compound; symmetry; case; theory; remark; highest-frequency Γ mode without LO–TO splitting [1/cm]
NaLiAu2F8; C2/m, No. 12; biaxial ε∥ = +3.6%, (001) plane; PBE0; without LO-TO splitting; 610